Calculated properties

organosilicate glass (SiCOH) with two methyl groups to three Si (modelled as Si27C18O45H54), one N2 molecule, at one cell's bottleneck, centred 1.9 Å from the nearest atom of the undisturbed glass, closest contact N to H 2.29 Å / transition-state theory on r2SCAN+rVV10 (remark: not checked against measurements; the glass is a bond-switching model; uncertain by an order of magnitude or more; a real film may be far more permeable) / log10 permeability coefficient (mol m⁻¹ s⁻¹ Pa⁻¹) for that cell at 25 °C, dilute gas: -24.6 / log10 permeability coefficient (mol m⁻¹ s⁻¹ Pa⁻¹) for that cell at 200 °C, dilute gas: -20.9 / log10 permeability coefficient (mol m⁻¹ s⁻¹ Pa⁻¹) for that cell at 400 °C, dilute gas: -19.0
standard-density a-SiO₂ network prepared by the bond-switch technique, one H2 molecule, bottleneck of one cell, ring = 7 Si + 7 O, d(bottleneck center–nearest atom) = 2.39 Å in the unperturbed host, guest–host d_min = 2.39 Å for H···O / transition-state theory on r2SCAN+rVV10 (remark: this method missed its lab check on average over such films; the glass is a bond-switching model; uncertain by an order of magnitude or more; this model of silica is too open, and so too permeable) / log10 permeability coefficient (mol m⁻¹ s⁻¹ Pa⁻¹) for that cell at 25 °C, dilute gas: -16.7 / log10 permeability coefficient (mol m⁻¹ s⁻¹ Pa⁻¹) for that cell at 200 °C, dilute gas: -15.2 / log10 permeability coefficient (mol m⁻¹ s⁻¹ Pa⁻¹) for that cell at 400 °C, dilute gas: -14.4 / log10 permeability coefficient (mol m⁻¹ s⁻¹ Pa⁻¹) for that cell at 900 °C, dilute gas: -13.4